With vdW-DF-cx, we obtain for ferroelectric lithium tantalate [R3c, rhombohedral] (+1.2% (11-20) biaxial strain) (remark: doubtful) a direction-averaged hole mass m_h (harmonic mean) of 1.984 m0.

With DFT-PBEsol, we obtain for θ-aluminum oxide [C2/m, monoclinic] (under uniaxial strain of +2% in the [001] direction, other dimensions fixed) a direction-averaged hole mass m_h (harmonic mean) of 4.577 m0, a strain energy per atom of 4.225 meV atom⁻¹ and a uniaxial stress σ (positive in tension) of 7.585 GPa.

With rSCAN, we obtain for GeS3SeSn [P1, triclinic] (remark: doubtful) a direction-averaged hole mass m_h (harmonic mean) of 1.013 m0.

Calculations on Br2InK [P-3m1, trigonal] with DFT-PBEsol (remark: doubtful) yield a direction-averaged hole mass m_h (harmonic mean) of 1.403 m0.

Calculations on AlBN2 [Amm2, orthorhombic] (at 0.5 gigapascals) with DFT-r2SCAN (remark: doubtful) yield a direction-averaged hole mass m_h (harmonic mean) of 1.846 m0.

With DFT-PBEsol, we obtain for yttrium tantalate (YTaO4) [P-4m2, tetragonal] a direction-averaged hole mass m_h (harmonic mean) of 1.313 m0.

Calculations on Li4Cl3Br [C2/m] (-2.4% biaxial strain in the (010) plane) with DFT-PBE (remark: doubtful) yield a direction-averaged hole mass m_h (harmonic mean) of 1.221 m0.

With DFT-r2SCAN, we obtain for Ba3O9Ti2Zr [Pmm2, orthorhombic] (+2.4% (001) biaxial strain) (remark: doubtful) a direction-averaged hole mass m_h (harmonic mean) of 1.337 m0.

With DFT-r2SCAN, we obtain for Al2AsGa6P7 [P3m1, trigonal] a direction-averaged hole mass m_h (harmonic mean) of 0.342 m0.

With DFT-PBEsol, we obtain for Zn3STe2 [C222] a direction-averaged hole mass m_h (harmonic mean) of 0.227 m0.

With DFT-PBE, we obtain for S2TlY [R-3m, rhombohedral] a direction-averaged hole mass m_h (harmonic mean) of 0.343 m0.

Calculations on O6Sr2TiZr [Pmm2, orthorhombic] with DFT-PBE (remark: doubtful) yield a direction-averaged hole mass m_h (harmonic mean) of 1.463 m0.

Calculations on AuCNS [P63mc] with DFT (LDA) yield a direction-averaged hole mass m_h (harmonic mean) of 0.549 m0.

Calculations on CuTaS3 [Pnma] (-1.2% biaxial strain in the (001) plane) with PW91 (remark: doubtful: the gap is so narrow that the bands may be inverted) yield a direction-averaged hole mass m_h (harmonic mean) of 1.665 m0.

With vdW-DF-C09, we obtain for AlB7N8 [Cm, monoclinic] (remark: doubtful) a direction-averaged hole mass m_h (harmonic mean) of 1.071 m0.

With DFT-PBEsol, we obtain for BiCa3O8P [R3m, rhombohedral] (remark: doubtful) a direction-averaged hole mass m_h (harmonic mean) of 3.259 m0.

Calculations on GeN4Si2 [Cc, monoclinic] with DFT-PBE (remark: doubtful) yield a direction-averaged hole mass m_h (harmonic mean) of 1.429 m0.

Calculations on Mg2STe [P4/mmm] (at 8 GPa) with DFT-r2SCAN (remark: doubtful) yield a direction-averaged hole mass m_h (harmonic mean) of 0.385 m0.

With DFT-PBE, we obtain for As2O7W [P2_1/c, monoclinic] (+1.6% (010) biaxial strain) (remark: doubtful) a direction-averaged hole mass m_h (harmonic mean) of 2.280 m0.

With PBE+D3(BJ), we obtain for W3MoS3Se5 [P3m1] (-2.4% biaxial strain in the (0001) plane) (remark: doubtful) a direction-averaged hole mass m_h (harmonic mean) of 1.556 m0.

Calculations on orthorhombic perovskite BTO (+2.4% (001) biaxial strain) with DFT-PBEsol yield a direction-averaged hole mass m_h (harmonic mean) of 1.211 m0, a strain energy per atom of 14.44 meV atom⁻¹ and an average in-plane stress (tensile positive) of 7.397 GPa.

With revTPSS, we obtain for Hf2O8SnTi [P-42m, tetragonal] (remark: doubtful) a direction-averaged hole mass m_h (harmonic mean) of 2.027 m0.

With DFT-r2SCAN, we obtain for ordered Hg0.125Zn0.875Te [Pm, monoclinic] a direction-averaged hole mass m_h (harmonic mean) of 0.237 m0.

With r²SCAN+D3(BJ), we obtain for SSeSn [Cm, monoclinic] (+2% equibiaxial strain in (001), other strain components zero) a direction-averaged hole mass m_h (harmonic mean) of 0.476 m0, a strain energy per atom of 5.197 meV atom⁻¹ and an average in-plane stress (tensile positive) of 1.659 GPa.